Computed values

GdTe3, Se-on-Te substitution (6-fold site) in a sheet, 1 in 24
functional: r2SCAN
remark: doubtful
electron spin polarization in an energy window around E_F: 2.12 %

Au3Sb2 (010) surface (Pbam, No. 55), 4.2 Å film
functional: HSE06
computed bandgap energy: 0.0 eV

Ga8P7As (Fmm2, No. 42), Si-on-Ga substitution (site 4 of 4), 1 in 24
functional: r2SCAN
remark: doubtful
ΔE_sub: 1.8 eV

Sc2MoO6 (P42/mnm, No. 136), neutral Sc vacancy defect, 36-atom cell
functional: SOGGA
net magnetic moment of the simulation cell (spin only): 1 μ_B
largest local magnetic moment (spin contribution): 0.770 μ_B